TiNiGe (Pnma), -0.75% biaxial strain in the (001) plane
functional: HSE06
calculated band gap: 0.00 eV

cubic Ca2AuAs (Fm-3m)
functional: MS2
volume: 23.5 Å³/atom

tetragonal CsKTe (P4_2/mmc)
functional: SG4
volume: 52.0 Å³/atom

Ca2Zn2AsS2Cl (Imm2)
functional: HSE06
calculated band gap: 1.37 eV